Simulation summary

## LaZrPt [#139]
DFT-PBE results
net magnetization: 0.0 μB per atom

## BeCd3 [#194]
DFT (r2SCAN) results
net magnetization: 0.0 μB per atom

## YBiV2O8 [#119]
DFT (r2SCAN) results
net magnetization: 0.0 μB per atom

## Na3SbS4 [#36]
DFT (r2SCAN) results
net magnetization: 0.0 μB per atom